First-principles data

With HSE06 with spin-orbit coupling, we obtain for BiTeI in C2/m an excess of the least direct gap over the band gap by HSE06 with spin-orbit coupling of 0.15 eV and a narrowing of HSE06's band gap by spin-orbit coupling of 0.72 eV.

Calculations on Rb₂NiP₂ in Cmcm with HSE06 with spin-orbit coupling yield an excess of the least direct gap over the band gap by HSE06 with spin-orbit coupling of 0.11 eV and a narrowing of HSE06's band gap by spin-orbit coupling of 0.00 eV.

With HSE06 with spin-orbit coupling, we obtain for LiBiTe₂ in P3m1 an excess of the least direct gap over the band gap by HSE06 with spin-orbit coupling of 0.13 eV and a narrowing of HSE06's band gap by spin-orbit coupling of 1.08 eV.

With HSE06 with spin-orbit coupling, we obtain for rucklidgeite (PbBi₂Te₄) an excess of the least direct gap over the band gap by HSE06 with spin-orbit coupling of 0.00 eV and a narrowing of HSE06's band gap by spin-orbit coupling of 1.06 eV.

With HSE06 with spin-orbit coupling, we obtain for ordered Rb₀.₅Li₀.₅AuTe in Cmme an excess of the least direct gap over the band gap by HSE06 with spin-orbit coupling of 0.04 eV and a narrowing of HSE06's band gap by spin-orbit coupling of 0.04 eV.

With HSE06 with spin-orbit coupling, we obtain for TlLuMg3S5 in P2/m an excess of the least direct gap over the band gap by HSE06 with spin-orbit coupling of 0.00 eV and a narrowing of HSE06's band gap by spin-orbit coupling of 0.14 eV.

With HSE06 with spin-orbit coupling, we obtain for AgBiSe₂ in P3̄m1 an excess of the least direct gap over the band gap by HSE06 with spin-orbit coupling of 0.55 eV and a narrowing of HSE06's band gap by spin-orbit coupling of 0.40 eV.

Calculations on PdGa₂S₄ in P2₁/c with HSE06 with spin-orbit coupling yield an excess of the least direct gap over the band gap by HSE06 with spin-orbit coupling of 0.10 eV and a narrowing of HSE06's band gap by spin-orbit coupling of 0.00 eV.